lautite (CuAsS) [Pnma], (110) surface, 7.1 Å film
functional: vdW-DF3-opt2
electron work function: 4.95 eV

(101̄0)-oriented Mo1 Ta5 surface [#164], 8.0 Å slab
functional: PBEsol
electron work function: 3.94 eV

(100)-oriented Ni1 Pd2 surface [#139], 6.8 Å slab
functional: LDA
electron work function: 4.96 eV

Zr3Ga5 [Cmcm], (110) surface, 11.0 Å film
functional: HISS
electron work function: 4.26 eV